DFT results

SnSi₃CGe₃ in P3m1; DFT-LDA (remark: doubtful: it includes the strain energy of another functional's geometry); formation energy: 0.23 eV/atom
Rb3NbSe3Te in Cmc21, Cm order with 40% unlike pairs; HSE06 hybrid DFT; formation energy: -1.16 eV/atom
Ti3VRu4 in P4/mmm; r2SCAN meta-GGA (remark: doubtful: it includes the strain energy of another functional's geometry); formation energy: -0.70 eV/atom
MgLaPd₄In₂ in R3̄m; r2SCAN meta-GGA; formation energy: -0.74 eV/atom
GeSe₂ (germanium diselenide) in P6₃/mmc; PET-MAD-S 1.6 (machine-learned potential) (remark: doubtful: it includes the strain energy of another functional's geometry); formation energy: 0.12 eV/atom [experimental value: GeSe2 (phase not stated): formation enthalpy -93.2 kJ/mol (298.15 K)]
HgCd5S4Te2 in P3m1; HSE06 hybrid DFT; formation energy: -0.59 eV/atom
InGa₂Al₃Sb₆ in R3; DFT-LDA; formation energy: -0.13 eV/atom
Hf₄MoGa in P4/mcc; SevenNet-0 (machine-learned potential); formation energy: -0.25 eV/atom
TiMo₃Se₂Te₆ in P3m1; PET-OMAD-S (machine-learned potential) (remark: doubtful: it includes the strain energy of another functional's geometry); formation energy: -0.44 eV/atom
Ba₃In₂Ge₄ in C2/m; DFT (PBEsol); formation energy: -0.54 eV/atom
ordered Sr₀.₈Ba₀.₂O in I4/m; DFT (PBEsol); formation energy: -2.78 eV/atom
Lu₃CuSnSe₇ in P6₃; DFT (PBEsol); formation energy: -1.19 eV/atom
CrVTiN₃ in P3m1; SOGGA11 (remark: not the ground state); formation energy: -1.09 eV/atom
MnSi2 in P4/mmm; DFT-LDA (remark: doubtful: it includes the strain energy of another functional's geometry); formation energy: -0.18 eV/atom
Re₅Si in Cmmm; HSE06 hybrid DFT (remark: doubtful: it includes the strain energy of another functional's geometry); formation energy: 0.13 eV/atom
Ni3Fe in Pmmm; DFT (PBEsol); formation energy: -0.05 eV/atom